First-principles data

fourfold-coordinated vacancy next to Sc and Y in polar HfO2 at Δμ(O) = −2 eV / VASP (HSE06 single points, Freysoldt) / first-electron thermal trap depth below the CBM 1.97 eV / ionic relaxation energy for the first excess electron 1.19 eV